* CH3CHCH* dissociation to CH3CCH* + H* on the Ti5Si3(0001) surface exposing both Si and Ti: rev-vdW-DF2 (remark: this method missed its lab check; the program warned about an electronic state; no saddle, as the path falls straight to the products) energy of the highest point on the proposed path relative to the adsorbed reactant 0.00 eV